Calculated properties

[SevenNet-l3i5 (machine-learned potential)] InB5AsSb5 [P3m1, no. 156] (remark: without LO-TO splitting): top zone-centre optical mode = 631 1/cm